{"compound": "Y₂Rh₃AuHg₂(221) surface", "space_group": "Cmmm, no. 65", "method": "r²SCAN+rVV10", "surface formation energy [J/m²]": 1.5}